GGA-PBEsol gives CuMnP in P-62m a net spin moment of 0.50 Bohr magnetons per atom.